DFT results

Task: estimate the r2SCAN result for the (001) surface of LaGa5Sn (space group P4/nmm).
Answer: surface energy σ 0.2 J/m²

Task: estimate the r2SCAN result for the (118) surface plane of r-TiAl$_2$.
Answer: surface energy σ 1.8 J/m²

Q: What does r2SCAN give for K$_4$Ta$_2$Se$_9$ (space group P1)?
A: The E$_f$ is -1.1 eV/atom.

Q: What does r2SCAN give for HfFe7Co16Sn7P (space group F-43m)?
A: The E$_f$ is -0.1 eV/atom.

Q: What does HSE06+D3 give for WBS$_4$ (space group P1)?
A: The calculated band gap is 1.8 eV.

Q: What does r2SCAN give for KBa7Bi3Se3 (space group R3)?
A: The r2SCAN-calculated ε$_{inf}$ is 7.97.

Task: estimate the r²SCAN+U result for FeAlSi$_4$O$_{11}$ (space group P1).
Answer: shear modulus 28 GPa and Young's modulus E 71 GPa

Task: estimate the r2SCAN result for HfZr3Mn4Si4 (space group Pm).
Answer: compression modulus 130 GPa